[r2SCAN] TaNbO2N2 (C2/m): electronic part of the relative permittivity (ε_el) = 7.26, lowest zone-center optical phonon frequency = 69 cm^-1, max. Gamma-point phonon frequency (incl. LO/TO splitting) = 1025 cm^-1, mean wavenumber of the polar vibrational modes = 235 cm^-1
[HSE06] α-B (R-3m): computed electronic band gap = 2.10 eV [measured: B (phase not stated): band gap 1.53 eV (298 K)]